Crystal & Symmetry & System & Functional & Result \\
\hline
ZnCd3Se3Te & R3m & As_Te defect, substituted fraction x = 1/4 & DFT (r2SCAN) & lattice constant a 8.598 Å; lattice constant c 10.61 Å; mean distance from the doped site to its 4 nearest neighbours 2.536 Å; change in volume per atom -1.483 % \\
Ta4MoSi3C8 & P3m1 & - & DFT-PBEsol & density of states within about 0.4 eV of the Fermi level 0.426 states/eV per atom \\